Simulation summary

Calculations on Bi at the Se position (Bi_Se) in orthorhombic antimony(III) selenide (at the 4c position, 3 × Sb at ⟨d⟩ = 2.87 Å) with r²SCAN+rVV10 yield a distance from the Bi atom to its nearest neighbour, Se (charge +1) of 2.78 Å, a displacement of the Bi atom from the lattice site (charge +1) of 0.73 Å, a distance from the Bi atom to its nearest neighbour, Sb (charge -1) of 2.93 Å and a displacement of the Bi atom from the lattice site (charge -1) of 0.23 Å.